CdI2, sheet; DFT (LDA); ionisation energy: 6.35 eV
ordered Hg₀.₅Zn₀.₅Te [P3m1, No. 156]; DFT-PBEsol; density ρ: 6.938 g/cm^3; mean distance to the closest neighbouring atom: 2.685 Å; a-axis length: 4.434 Å; c-axis lattice parameter: 7.326 Å; mean bond length between the Hg site and its 4 nearest neighbours: 2.789 Å
ordered AlP₀.₂₅As₀.₅Sb₀.₂₅ [Pmm2, No. 25], lattice fixed to that of Ga₄PAs₂Sb; MACE-MPA-0 (machine-learned potential) (remark: without LO-TO splitting); highest phonon wavenumber at q = 0 (without LO–TO splitting): 380 cm^-1
SnSi₄CGe₄ [R3m, No. 160], at p = 3 GPa; DFT-PBE; cell volume per atom: 20.3 Å³/atom
Sn₃PtS₈ [R-3m, No. 166], +1.6% (0001) biaxial strain; vdW-DF (remark: without LO-TO splitting); highest phonon wavenumber at q = 0 (without LO–TO splitting): 304 cm^-1
InGaAlN₃ [Cm, No. 8], +1.2% uniaxial strain parallel to [100]; DFT-PBE; theoretical bandgap: 1.18 eV
GaAl₂N₂P [P2₁, No. 4]; WC (remark: doubtful); harmonic average of the effective mass of holes over crystal directions: 0.470 m_e
Ag₂O₃ [Pn-3m, No. 224]; DFT-r2SCAN; a-axis length: 5.022 Å; density ρ: 6.916 g/cm^3; mean distance to the closest neighbouring atom: 2.175 Å; vs measured: Ag2O3 (Fdd2): density = 7.084 g/cm³
Li₂LuInI₆ [Fm-3m, No. 225]; PET-OMat-S (machine-learned potential); cell volume per atom: 49.0 Å³/atom
RuNi₃Cu₂Al₄ [P3m1, No. 156]; PET-OMat-S (machine-learned potential); formation enthalpy: -0.30 eV atom⁻¹
HfPtS₄, free-standing 2D crystal, under an in-plane biaxial strain of +1.5%; DFT-PBEsol; theoretical min. direct gap: 1.139 eV
CePd₂Ga₂ [P4/nmm, No. 129], +1.5% biaxial strain in (110), no Poisson relaxation; DFT-PBEsol; spin polarisation near the Fermi level: 51.27 %; maximum spin magnetic moment on a single atom: 0.629 μB; strain energy per atom: 5.770 meV/atom; ⟨σ∥⟩ (tension positive): 3.384 GPa
GeSi2O6 [C2], +1% uniaxial strain along [001]; HSE06@PBE; theoretical min. direct gap: 6.840 eV
MgAg [P3m1]; SevenNet-0 (machine-learned potential); formation enthalpy: -0.09 eV atom⁻¹; vs measured: MgAg (β-brass type): formation enthalpy = -36.9 kJ/mol (273 K)
Ga₂B₂PSb₃ [R3m, No. 160]; MACE-MPA-0 (machine-learned potential); stiffness matrix element C44: 29.86 GPa
BaAl₄ [I4/mmm, No. 139]; PET-OMat-S (machine-learned potential); cell volume per atom: 23.8 Å³/atom
ReTcB4 [C2/m]; MACE-MPA-0 (machine-learned potential); cell volume per atom: 9.1 Å³/atom
ScNi6AsP3 [P-6m2], +1.2% uniaxial strain along [0001]; DFT-PBE; mean transverse strain ε_trans: -0.371 %
Cu2ClF [P4/mmm]; SevenNet-l3i5 (machine-learned potential) (remark: doubtful: it relaxed to a cell whose proportions differ from the given one's by over 8%); lowest Γ-point phonon frequency excluding acoustic modes (imaginary reported as negative): -120.5 cm^-1
Sr₄ZrO₆ [R-3c, No. 167]; SevenNet-l3i5 (machine-learned potential); bulk modulus B0: 85 GPa
ordered In₀.₂₅Ga₀.₇₅As₀.₅Sb₀.₅ [R3m, No. 160]; PET-MAD-S 1.6 (machine-learned potential); cell volume per atom: 27.3 Å³/atom
PtPdGeSi [Pm, No. 6], at p = 7.5 GPa; rVV10; density of states within about 0.2 eV of the Fermi energy: 0.263 states/eV per atom
SnPbSSe [P3m1]; DFT (LDA); formation enthalpy: -0.42 eV atom⁻¹
W₂MoReSe₈ [P3m1, No. 156], -1% uniaxial strain parallel to [1-100]; PBE+D3(BJ); density of states within about 0.4 eV of the Fermi energy: 0.250 states/eV per atom; spin polarisation near the Fermi level: 5.15 %; maximum spin magnetic moment on a single atom: 0.119 μB; strain energy per atom: 1.128 meV/atom; uniaxial normal stress (compression negative): -1.545 GPa